First-principles data

Y3Cu2Al [P4/mmm] by SevenNet-0 (machine-learned potential) (remark: without LO-TO splitting) → highest optical phonon frequency at Γ 205 cm⁻¹